Calculated properties

compound; space group; system; functional; field gradient Vzz at Mn [10²¹ V/m²]; asymmetry η of the gradient at Mn; quadrupole coupling of ⁵⁵Mn [MHz]; frequency of ⁵⁵Mn's highest NQR line [MHz]
Al30GeMnO48; No. 1; element: Mn; DFT-r2SCAN; 4.22; 0.40; 33.64; 9.80